gaseous GaH2(SiMe3) (name: dihydrido(trimethylsilyl)gallium) was studied in CCSD(T)//ωB97X-D3(BJ) (remark: not checked against measurements), where its vertical ionization energy equals 8.94 eV, its IE_ad equals 8.04 eV, its VEA equals 0.41 eV, its adiabatic electron affinity equals 0.62 eV and its VDE (anion) equals 1.08 eV. Within optB88-vdW//rev-vdW-DF2, the (130) ScSi surface (Cmcm) (outer planes as cut: Si/Si/Sc/Sc at depths of 0.0/1.3/1.7/2.1 Å, axes: 4.0 × 9.9 × 3.7 Å) (remark: not checked against measurements) is found to have a surface energy (at mid-range chemical potentials) of 2.41 J/m2. Within rev-vdW-DF2, Ag_4 on one layer of hexagonal BN (h-BN) (lowest-lying isomer found, unreacted with the support) (remark: the same calculation in r2SCAN+rVV10 missed its lab check) is found to have an E<sub>b</sub>/n relative to isolated adatoms (positive = attractive) of 1.16 eV, a ΔE for detaching one adatom to infinite separation on the surface of 1.94 eV, an energy per atom above the bulk-metal reference of 1.42 eV, an energy released per atom on forming the adsorbed cluster from free gas-phase atoms (positive if exothermic) of 1.35 eV and an energy required to break up into separate 2- and 2-atom clusters on the surface of 0.98 eV. Mn on Al's site at the 1/2⟨110⟩ edge dislocation in Al (Fm-3m) (Burgers vector 1/2⟨110⟩, line along ⟨112⟩, glide plane (111), one defect per 9.8 Å of line) was studied in GGA-PBEsol (remark: the same calculation in r2SCAN missed its lab check), where its dislocation binding energy E<sub>b</sub> (E<sub>b</sub> > 0 means attraction) equals 0.19 eV. Within ωB97X-D3(BJ), gaseous AlMe2(O2CH)⁺ (doublet, cation of: (formato)dimethylaluminium) is found to have a highest Hirshfeld spin population on one methyl ligand of 0.71 and a Hirshfeld spin population on the formato ligand of 0.01. An O atom (in C4H11O3Si; bonded to C and Si; accepting an H bond from O) of the adsorbed product of the step O-Si(OEt)3* + H2O → O-Si(OH)(OEt)2* + EtOH (earlier: Si(OEt)4 binds at O-H and loses OEt as EtOH) on OH-terminated α-cristobalite SiO<sub>2</sub>(101) bearing 4.9 single Si–OH groups per square nanometer (coverage = 0.61/nm2) was studied in r²SCAN on r²SCAN+rVV10 geometries (remark: the product may have lower forms), where its net Bader charge of the oxygen atom in the ground state equals -1.39 e, its Bader charge on O in the core-hole state, including the charge of the hole equals -0.79 e and its Bader electron gain ΔN of the adsorbate in response to core ionization (overestimates the transferred charge) equals 0.10. Within HSE06-D3(BJ)//r²SCAN+rVV10, the reaction O-H* + Hf(NMe2)4 → O-Hf(NMe2)3* + HNMe2 (first ligand exchange) on amorphous InGaZnO<sub>4</sub> with 6.9 OH/nm² (1.16 nm² surface cell) (remark: r2SCAN+rVV10 missed its lab check on barriers; a barrierless path may exist; a higher saddle may lie on the way; a lower path may exist; a more strongly bound state lies off this path; one patch of a glass that a learned potential made) is found to have an activation barrier relative to the adsorbed state of 0.45 eV. Within HISS, interstitial molecular H<sub>2</sub> in amorphous In-Ga-Zn-O with In:Ga:Zn of 2:1:1 (averaged over sites adjacent to voids, E<sub>F</sub> at the CBM, relative to H<sub>2</sub> gas) (remark: a learned potential made the glass; not checked against measurements) is found to have a formation energy of intact H<sub>2</sub> in charge state 0 of 0.18 eV. Within ωB97M(2)//PBE0-D3(BJ), the gas-phase reaction IrCp(CO)(PEt3) → IrCp(CO) + PEt3 (remark: not checked against measurements; a ground state's spin is unsure) is found to have a bond dissociation enthalpy at 298 K of 335.4 kJ mol⁻¹. Within RPBE, vacancy-assisted diffusion of substitutional indium on tungsten sites in W (path: the lowest for long-range travel) (remark: the same calculation in PBEsol missed its lab check) is found to have a lowest principal component of the activation elastic dipole tensor, transition state minus the orientation average of the ground state (positive if the crystal expands) of -3.0 eV, an intermediate principal component of the activation elastic dipole, saddle point minus orientation-averaged ground state (positive if it expands the crystal) of 1.8 eV and a largest eigenvalue of ΔP<sub>ij</sub> = P<sub>ij</sub>(saddle) − ⟨P<sub>ij</sub>(ground state)⟩ averaged over orientations (positive for lattice expansion) of 6.4 eV. An O atom (bonded to 3 In and 1 Ga; 3.27 Å from the defect) at interstitial H (charge -1; as H on metal; nearest metals In at 1.8 Å, In at 2.2 Å, Ga at 2.3 Å, In at 2.6 Å and Ga at 3.5 Å) in In-Ga-O in the amorphous phase (In:Ga at. ratio 2:1) was studied in LAK on r²SCAN geometries (remark: such values missed their lab check; a learned potential made the glass; usually not the lowest form at this charge), where its ¹⁷O C_Q equals 2.10 MHz. Zr on W's site beside an adatom of H in free-standing monolayer 2H-WS2 was studied in rev-vdW-DF2, where its most stable charge state for E<sub>F</sub> at midgap equals -1 e. The (Ti<sub>Ga</sub> + O<sub>i</sub>) complex in β-Ga<sub>2</sub>O<sub>3</sub> (energetically preferred configuration in each charge state) was studied in HSE (remark: the pair may not be bound; the supercell may bias an open shell's anisotropy; not checked against measurements), where its ε(+2/+1) − E<sub>VBM</sub> at ΔV/V = -1.5% (hydrostatic) equals 0.698 eV, its ε(+2/+1) − E<sub>VBM</sub> at ΔV/V = +1.5% (hydrostatic) equals 0.740 eV, its CTL (+2/+1) referenced to the valence band edge, -2% in-plane biaxial strain on (001) equals 0.682 eV, its ε(+2/+1) − E<sub>VBM</sub> under [100] uniaxial stress at -1% strain equals 0.722 eV and its ε(+2/+1) − E<sub>VBM</sub> under [100] uniaxial stress at +1% strain equals 0.711 eV. TaMo2B2 (P4/mbm) (r2SCAN structure) was studied in HSE06 + Boltzmann transport with a constant mean free path (remark: not checked against measurements), where its orbital MR (B ⊥ I, Bλ = 100 T nm, three-axis average) equals 1.4 %, its orbital MR (B ⊥ I, Bλ = 1000 T nm, three-axis average) equals 28 %, its orbital Δρ/ρ (B ∥ I, three-axis average, Bℓ = 100 T nm) equals 0.61 % and its orbital Δρ/ρ (B ∥ I, three-axis average, Bℓ = 1000 T nm) equals 12 %. Within GGA-PBEsol, RP-phase Sr<sub>3</sub>Zr<sub>2</sub>O<sub>7</sub> ((001) film at 0% biaxial strain, space group Cmc21, the ideal Ruddlesden-Popper cell's axes a ≤ b, single domain at 0 K and fixed strain) (remark: not checked against measurements) is found to have an out-of-plane ε<sub>r</sub> between E = −1 and +1 MV/cm of 19.1, an out-of-plane polarization change ΔP<sub>⊥</sub> under an applied field of 1 MV/cm of 1.60 μC cm⁻² and a stored energy density at an out-of-plane field of 1 MV/cm of 0.80 J/cm³. Within scalar-relativistic r²SCAN, an isolated neutral F–Se atom pair (head-on approach along the lowest potential curve found, at the stated c.m. energy) (remark: not checked against measurements) is found to have a minimum approach distance at an energy of 1000 eV of 0.4245 Å and a minimum approach distance at an energy of 3000 eV of 0.2772 Å. Within r²SCAN, a Zn atom (bonded to 3 O; to 4 O without the defect; 2.97 Å from the defect) at an O vacancy (charge +2; the missing O was bonded to 1 In, 1 Ga and 2 Zn; nearest metals In at 2.2 Å, Zn at 2.6 Å, Zn at 2.8 Å, Ga at 2.9 Å and Zn at 3.0 Å) in amorphous InGaZnO_x (In/Ga/Zn molar ratio 5/1/6) (remark: such values missed their lab check; a learned potential made the glass; the structure isn't a minimum in HSE06) is found to have a C_Q (e²qQ/h) of ⁶⁷Zn of 55.8 MHz and an asymmetry parameter of the nuclear quadrupole interaction of 0.27. An O atom (bonded to 3 Ga; 2.86 Å from the defect) at an O vacancy (charge 0; the missing O was bonded to 1 In and 1 Ga; nearest metals Ga at 1.6 Å, In at 1.7 Å, Ga at 2.8 Å, Zn at 3.0 Å and Ga at 3.7 Å) in amorphous InGaZnO_x (In/Ga/Zn molar ratio 1/4/1) was studied in r²SCAN (remark: such values missed their lab check; a learned potential made the glass), where its ¹⁷O C_Q equals 5.39 MHz and its asymmetry parameter of the nuclear quadrupole interaction equals 0.42. Within ωB97M-V//ωB97X-D3(BJ), gaseous Mo(CO)4(PMe3) (name: tetracarbonyl(trimethylphosphine)molybdenum) is found to have a C 2p contribution to the orbital occupied by the extra electron at the optimized anion geometry of 40 %, a Mo 4d contribution to the orbital occupied by the extra electron at the optimized anion geometry of 22 %, an O 2p contribution to the orbital occupied by the extra electron at the optimized anion geometry of 16 %, a Mo 5s contribution to the orbital occupied by the extra electron at the optimized anion geometry of 5 %, a C 2s contribution to the orbital occupied by the extra electron at the optimized anion geometry of 5 % and a fraction of the excess-electron orbital not spanned by the occupied free-atom shells at the anion equilibrium geometry of 8 %. Ti(CH3)2Cp2 adsorbed on Si-terminated C54-TiSi2(111) was studied in rev-vdW-DF2, where its ΔZPVE on adsorption equals 0 eV, its net Bader charge of the adsorbate equals -0.02 e, its ΔΦ upon adsorption (1 adsorbate per 1.82 nm²) equals -0.36 eV and its wavenumber of the stiffest harmonic adsorbate mode equals 3161 cm⁻¹. the *AlH(N(CH<sub>3</sub>)<sub>2</sub>) → *Al(N(CH<sub>3</sub>)<sub>2</sub>) + *H step on molybdenum (110) was studied in harmonic transition-state theory on optB88-vdW//rev-vdW-DF2 (remark: the same calculation in rev-vdW-DF2 missed its lab check on barriers), where its log10(k<sub>rev</sub>/s⁻¹) at 300 °C, per site at unit coverages equals 10.8. Within HSE06 (partly with r²SCAN force constants) + T-matrix and Boltzmann transport, the point defect Ag<sub>In</sub> in InP (q = -2, n<sub>def</sub> = 1 × 10²⁰ cm⁻³, no scattering by free carriers) (remark: the same calculation in r2SCAN missed its lab check on dopants that give free carriers; the defect's scattering is probably a little low; the change in the bonds probably reaches beyond the atoms calculated) is found to have a phonon thermal conductivity k<sub>ph</sub> at 300 K for a Casimir length of 20 nm of 3.85 W/m-K, a phonon thermal conductivity k<sub>ph</sub> at 300 K for a Casimir length of 100 nm of 8.91 W/m-K and a phonon thermal conductivity k<sub>ph</sub> at 300 K for a Casimir length of 1000 nm of 19.6 W/m-K. Within LAK + Landauer transport, Ag at the Σ19 (331)[1-10] symmetric tilt grain boundary in fcc Cu (on Cu sites, solute coverage 0.9 atoms/nm²) (remark: the same calculation in r2SCAN missed its lab check on pure metals' clean boundaries; may not be converged) is found to have a solute-induced increase in specific grain boundary resistance of 0.016 fΩ m², an AR of 0.280 fΩ m², a mean probability of electron backscattering at the interface of 24.4 % and a Landauer G/A of 0.8721 ×10¹⁵ S/m². A Ga atom (bonded to 5 O; to 4 O without the defect; 1.94 Å from the defect) at an O vacancy (charge +2; the missing O was bonded to 3 In and 1 Ga; nearest metals Ga at 1.9 Å, In at 2.3 Å, In at 2.5 Å, In at 2.5 Å and In at 3.4 Å) in In-Ga-O in the amorphous phase (In:Ga at. ratio 3:1) was studied in r²SCAN (remark: not checked against measurements; a learned potential made the glass; includes a lasting rearrangement of the glass; without the cell's charged background, about 0.2 eV higher per unit of positive charge; with the core hole its sign may differ), where its Ga 1s binding energy shift in the initial-state approximation, relative to the Ga mean in the pristine film equals 0.20 eV and its initial-state chemical shift of the Ga 1s XPS binding energy from the same atom's defect-free value equals -0.19 eV. the reaction Pt(CH2)(CH3)(CO)2* → Pt(CH3)(CO)2* + CH2* on Si-terminated PtSi(011) (axes b < a < c) was studied in rev-vdW-DF2 (remark: this method puts whole depositions too far uphill), where its reaction energy with each species adsorbed separately equals 0.31 eV. Within HSE, the F-for-O substitution in amorphous Ga-Zn oxide with 1 Ga to every 1 Zn (O site, first coordination shell in the undefected structure: 2 Ga (1.83, 1.88 Å) + 1 Zn (1.99 Å)) (remark: a learned potential made the glass; not checked against measurements; one site in one model; includes a lasting rearrangement of the glass) is found to have a transition level ε(+1/-1) measured down from the CBM of 0.15 eV. CH3N(C)CH2CH2N(CH)CH3 adsorbed on Al/Ni-terminated NiAl(110) was studied in r²SCAN+rVV10//rev-vdW-DF2 (remark: the same calculation in rev-vdW-DF2 missed its lab check), where its formation energy referenced to gas-phase CH<sub>4</sub>, NH<sub>3</sub> and H<sub>2</sub> equals 7.77 eV. the gas-phase reaction Y(dmp)3 → Y(dmp)2 + dmp (dmp: 3-dimethylaminopropyl) was studied in a collision-limit estimate on ωB97M-V//PBE0-D3(BJ) (remark: not checked against measurements; the functionals disagree widely), where its log10(k∞,max/s⁻¹) at 200 °C equals -17.9, its log10(k∞,max/s⁻¹) at 300 °C equals -10.9 and its log10(k∞,max/s⁻¹) at 400 °C equals -6.1. B-doped zinc-blende AlN (25% of cations replaced) (stress-free, Al<sub>36</sub>B<sub>12</sub>N<sub>48</sub> SQS supercell, one configuration) was studied in r²SCAN+rVV10, where its cell volume normalized per cation site equals 18.35 Å³. Within r²SCAN, the (Ge<sub>Al</sub> + Si<sub>Al</sub>) complex in AlN (Cs-symmetric defect, net charge 0) is found to have a mean Si–N distance (defect Si to 2 N neighbours) of 1.738 Å and a total spin magnetic moment of 0 μB. the gas-phase dissociation EtCp → C5H4 (SMILES [C]1C=CC=C1) + C2H5 (parent molecule: ethylcyclopentadienyl radical) was studied in r²SCAN-D4//ωB97X-D3(BJ) (remark: not checked against measurements), where its D_0 equals 4.10 eV. Zn-substituted wurtzite BeO (41.7% cation-site substitution) (stress-free, Be<sub>28</sub>Zn<sub>20</sub>O<sub>48</sub> SQS supercell, one configuration) was studied in r²SCAN+rVV10, where its mean Born effective charge of Be, ⊥ c equals 1.89 e, its average Born effective charge of Be along the c axis equals 1.95 e, its mean Born effective charge of Zn, ⊥ c equals 1.96 e, its average Born effective charge of Zn along the c axis equals 2.05 e, its mean Born effective charge of O, ⊥ c equals -1.92 e and its average Born effective charge of O along the c axis equals -1.99 e.